DFT results

| crystal | space group | case | functional | calculated bandgap energy [eV] |
|---|---|---|---|---|
| Ti2TaSe4Te2 | P3m1 | biaxial ε_∥ = -1%, (0001) plane | rMS-RPBEl | 0.00 |